DFT results

Al2Ru in Fm-3m | DFT (PBEsol) (remark: without LO-TO splitting) | highest Γ-point phonon frequency 327 cm⁻¹
La2ScAlO6 in I4/m, +0.8% biaxial strain in the (001) plane | DFT (PBEsol) | directionally averaged hole effective mass (harmonic mean) 1.039 m0 | strain energy Es 1.335 meV/atom | average in-plane normal stress (+ tensile, − compressive) 2.494 GPa